According to r2SCAN + SOC, triclinic C₂₄H₂₄N₂O₂ (P1̄, No. 2) has a valence-band spin splitting of 0.00 meV, a coefficient α of the SOC-induced valence-band spin splitting of 0.00 eV Å, an energy separation of the spin-split conduction bands of 0.00 meV and a conduction-band spin-splitting coefficient α of 0.00 eV Å.
At the r2SCAN+U shifted to the HSE06 gap level, orthorhombic CrTa₂O₅N (Cmmm, No. 65) shows an E_onset (direct absorption, α = 1/μm) of 3.55 eV, a calculated absorption onset energy minus bandgap of 0.66 eV, an E_onset (direct absorption, α = 10/μm) of 3.81 eV, a 589 nm absorption coefficient due to k-conserving transitions of 0.00 per μm and a photovoltaic efficiency limit of a 0.5 μm film from direct optical transitions of 1.2 %.
At the r2SCAN+rVV10 level, orthorhombic C₁₂H₈CdN₁₀S₂ (Aea2, No. 41) shows a Pugh's ductility index (B/G) of 1.94, a longitudinal wave speed c_L of 3.62 km s⁻¹, a transverse elastic wave velocity v_t of 2.00 km s⁻¹, a mean sound speed of 2.23 km s⁻¹, a Debye temperature of 288 K and a κ_L,min of 0.80 W m-1 K-1.
At the r2SCAN+rVV10 level, monoclinic Li₄ZnBr₆ (Cc, No. 9) shows a mean Bader atomic volume of lithium of 4.1 Å3, a mean Bader atomic volume of zinc of 13.2 Å3 and a mean Bader atomic volume of bromine of 41.8 Å3.